{"formula": "S5 Se1 Sn4 Te2", "sg": "Pm", "case": "Br_{S} (site 5 of 5), 1 in 10", "xc": "r2SCAN+D3(BJ)", "substitution energy E_sub [eV]": -0.22}